Computed values

one cobalt atom on an unsupported, defect-free monolayer of InSe by RPBE on r2SCAN+rVV10 geometries (remark: not checked against measurements; a trap on the path costs more to leave) -> through-sheet diffusion barrier from where the atom lands 0.62 eV